First-principles data

[r2SCAN on HSE06 geometries] HfZrO4 (Pc), N on O's site next to Sr on Hf's site, polar orthorhombic phase, Hf and Zr in alternate (001) planes, charge 0, spin 1/2, on the O site with 2 Hf and 1 Zr at a mean 2.11 Å, about C1 symmetry, nucleus: Hf with 7 O at 2.03 to 2.37 Å, 3.0 Å from the atom with the most spin (remark: the isotropic part lacks core polarization): Hf-177 isotropic HFCC = 10.8 MHz, axial part (A∥ − A_iso)/2 of the ¹⁷⁷Hf hyperfine tensor = 1.60 MHz
[r2SCAN on HSE06 geometries] monoclinic HfO2 (P21/c), N on O's site next to Ti on Hf's site, charge 0, spin 1/2, on the O site with 3 Hf at a mean 2.08 Å, about C1 symmetry, nucleus: Hf with 6 O at 2.02 to 2.27 Å and 1 N at 2.22 Å, 2.22 Å from the atom with the most spin (remark: hardly checked against measurements for such a metal; this charge is never the stable one; the isotropic part lacks core polarization): Hf-177 isotropic HFCC = -17.8 MHz, axial part (A∥ − A_iso)/2 of the ¹⁷⁷Hf hyperfine tensor = -0.59 MHz